Simulation summary

[DFT (PBE)] H2 Se1 Si1 [P4/mmm]: N(E) within ~0.2 eV of E_F = 0.338 states/eV per atom, average band velocity magnitude at E_F = 6.481 10⁵ m/s
[DFT-LDA] Co2 Ru2 Ta1 Ti1 [Imm2], -4.5% (010) biaxial strain: N(E) within ~0.2 eV of E_F = 1.236 states/eV per atom